First-principles data

Formula, Symmetry, System, Functional, DOS near EF (about ±0.4 eV) [states/eV per atom]
rhombohedral Ti₂CGe, R3̄m, "neutral carbon vacancy, 28-atom cell", HSE, 0.398
hexagonal Sc₃Pd₂In₄, P6̄, "neutral scandium on the indium site (9-fold site), 27-atom cell", HSEsol, 0.379
orthorhombic Sr₂Au₅Al₅, Pmmm, "copper atom occupying a gold lattice site (next to 6 Al), 1 in 10", WC, 0.373
orthorhombic Pd₃Ni₄Ge₄, Imm2, "silicon atom occupying a germanium lattice site (9-fold site), 1 in 12", HSE03, 0.307
trigonal ZrNi₆Ge₆, P3̄1m, "gallium atom occupying a germanium lattice site (site 2 of 3), 1 in 18", r2SCAN+SOC, 0.610
PdAu3Cu3Sn5, Cm, -, DFT-LDA, 0.375
tetragonal YIr₄Ga₆, I4̄2m, -, rev-vdW-DF2, 0.523
cubic NiSb₂ (nickel diantimonide), Pa3̄, -, AM05, 0.386